DFT results

gas-phase reaction Ru(OH)F4 + H2O → Ru(OH)2F3 + HF; r2SCAN-D4//ωB97X-D3(BJ) (remark: the same calculation in ωB97M-V missed its lab check on transition metals' reaction enthalpies); reaction enthalpy at 298 K -1.4 kJ/mol
gas-phase reaction TiBr3Cl + HCl → TiBr2Cl2 + HBr; r2SCAN-D4//ωB97X-D3(BJ) (remark: the same calculation in ωB97M-V missed its lab check on transition metals' reaction enthalpies); reaction enthalpy at 298 K -0.1 kJ/mol